Computed values

When the reaction HfCl4 → HfCl3* + Cl* at a full inhibitor layer of (dimethylamino)trimethylsilane (bound by SiMe3(NMe2) + H* → SiC3H9* + C2H7N; 2.5 per nm²), less one molecule per cell, on amorphous HfO2 surface bearing 6.7 OH groups per nm² (slab cell with a surface area of 1.19 nm²) is calculated with optB88-vdW//r2SCAN+rVV10 (remark: not checked against measurements; an unconfirmed saddle; one patch of a glass that a learned potential made), the transition-state energy referenced to the reactants at infinite separation is -1.47 eV, the activation barrier relative to the adsorbed state is 0.90 eV and the shift of the transition-state energy by the inhibitor, inhibited less uninhibited surface, each at its best site is 0.53 eV.

We ran r2SCAN+rVV10 on the reaction Hf(NMe2)4 → C8H23HfN4* + H* (by C-H scission; Hf(NMe2)4 = tetrakis(dimethylamido)hafnium) at a full inhibitor layer of trimethoxy(phenyl)silane (bound by SiPh(OMe)3 → SiC9H13O3* + ½ H2; 1.3 per nm²) on bare W(110) (1.48 nm² cell) (remark: not checked against measurements) and found that its transition-state energy referenced to the reactants at infinite separation is -0.29 eV, its activation barrier relative to the adsorbed state is 0.80 eV and its shift of the transition-state energy by the inhibitor, inhibited less uninhibited surface, each at its best site is 3.33 eV.

We ran HSE06-D3(BJ)//r2SCAN+rVV10 on the reaction [C7H5O2]* + MoO2Cl2 → Cl* + [C7H5O2]MoO2Cl at a full inhibitor layer of benzoic acid (bound by PhCOOH + NH2* → C7H5O2* + NH3; 4.3 per nm²) on non-crystalline Si3N4 with 4.3 surface NH2 and 4.3 surface NH per square nanometer (slab cell with a surface area of 1.16 nm²) (remark: not checked against measurements; a higher saddle may lie on the way; its edge-sharing tetrahedra may be unusually reactive; one patch of a glass that a learned potential made; the slab has a lower form) and found that its transition-state energy referenced to the reactants at infinite separation is 2.26 eV and its activation barrier relative to the adsorbed state is 2.77 eV.

We ran rev-vdW-DF2//r2SCAN+rVV10 on the reaction Ru(dmpd)2 → C14H21Ru* + H* (by C-H scission; Ru(dmpd)2 = bis(2,4-dimethylpentadienyl)ruthenium) at a full inhibitor layer of acetylacetone (enol) (bound by Hacac → C5H7O2* + ½ H2; 2.5 per nm²), less one molecule per cell, on bare Ru(0001) (1.57 nm² cell) (remark: not checked against measurements) and found that its transition-state energy referenced to the reactants at infinite separation is 0.02 eV, its activation barrier relative to the adsorbed state is 0.91 eV, its shift of the transition-state energy by the inhibitor, inhibited less uninhibited surface, each at its best site is 2.97 eV and its final-state energy with products adsorbed, relative to reactants at infinite separation is -0.59 eV.

We ran optB88-vdW//r2SCAN+rVV10 on the reaction MoCl5 → MoCl4* + Cl* at a full inhibitor layer of butanethiol (bound by BuSH → C4H9S* + ½ H2; 5.6 per nm²), less one molecule per cell, on clean (100)-oriented TiN surface (slab cell with a surface area of 1.78 nm²) (remark: not checked against measurements; other bonds change too; the inhibitors move aside, over an unknown barrier; the reference layer relaxed to a lower form; the top may be a constrained point on the way into the layer) and found that its transition-state energy referenced to the reactants at infinite separation is 0.19 eV and its shift of the transition-state energy by the inhibitor, inhibited less uninhibited surface, each at its best site is 5.26 eV.

We ran optB88-vdW//r2SCAN+rVV10 on the reaction Mo(CO)6 → Mo(CO)5* + CO at a full inhibitor layer of butyl(dimethylamino)dimethylsilane (bound by SiMe2(nBu)(NMe2) + H* → SiC6H15* + C2H7N; 2.1 per nm²) on amorphous SiO2 surface bearing 4.1 OH groups per nm² (slab cell with a surface area of 1.45 nm²) (remark: not checked against measurements; one patch of a glass that a learned potential made; the slab has a lower form) and found that its transition-state energy referenced to the reactants at infinite separation is 1.02 eV, its activation barrier relative to the adsorbed state is 1.63 eV, its shift of the transition-state energy by the inhibitor, inhibited less uninhibited surface, each at its best site is 0.88 eV, its final-state energy with products adsorbed, relative to reactants at infinite separation is 0.77 eV and its energy of the separated products relative to the separated reactants is 0.77 eV.

We ran optB88-vdW//r2SCAN+rVV10 on the reaction O-H* + MoO2Cl2 → O-MoO2Cl* + HCl at a full inhibitor layer of chlorotrimethylsilane (bound by SiMe3Cl + H* → SiC3H9* + HCl; 2.7 per nm²), less one molecule per cell, on amorphous Al2O3 surface bearing 7.2 OH groups per nm² (slab cell with a surface area of 1.11 nm²) (remark: not checked against measurements; one patch of a glass that a learned potential made; the slab has a lower form) and found that its transition-state energy referenced to the reactants at infinite separation is -0.09 eV, its activation barrier relative to the adsorbed state is 1.08 eV, its final-state energy with products adsorbed, relative to reactants at infinite separation is -0.74 eV and its energy of the separated products relative to the separated reactants is -0.31 eV.

When the reaction MoCl5 → MoCl4* + Cl* at a full inhibitor layer of phenol (bound by phenol → C6H5O* + ½ H2; 2.6 per nm²) on clean Mo(110) (slab cell with a surface area of 1.54 nm²) is calculated with optB88-vdW//r2SCAN+rVV10 (remark: not checked against measurements), the transition-state energy referenced to the reactants at infinite separation is -0.70 eV and the final-state energy with products adsorbed, relative to reactants at infinite separation is -0.79 eV.

We ran optB88-vdW//r2SCAN+rVV10 on the reaction O-H* + Ru(tmm)(CO)3 → O-Ru(CO)3(tmm·H)* (Ru(tmm)(CO)3 = tricarbonyl(trimethylenemethane)ruthenium) at a full inhibitor layer of butylphosphonic acid (bound by BuPO3H2 + OH* → PC4H10O3* + H2O; 5.6 per nm²), less one molecule per cell, on OH-covered Cu2O(100) (5.6 bridging OH per nm²), a model for native Cu oxide (slab cell with a surface area of 1.43 nm²) (remark: not checked against measurements; from a constrained structure, not a true saddle; the reference layer relaxed to a lower form) and found that its transition-state energy referenced to the reactants at infinite separation is 4.59 eV, its activation barrier relative to the adsorbed state is 5.41 eV and its shift of the transition-state energy by the inhibitor, inhibited less uninhibited surface, each at its best site is 4.42 eV.

When the reaction Si-O + HF → Si-F + H-O of one molecule with one Si-O bond in SiO2 (amorphous, Si:OH = 6:1, model formula Si36O75H6) (a single typical 1.62 Å bond between the attacked Si (bound to 4 O) and the leaving O (bound to 2 Si, bond angle 142°)) is calculated with r2SCAN+rVV10 (remark: barely checked against measurements; the glass is a bond-switching model; probably about 0.2 eV too low, to judge by coupled cluster on molecules), the ETS (vs. free gas + empty glass) is 0.78 eV and the activation energy relative to the molecule's lowest-energy state next to the bond is 1.40 eV.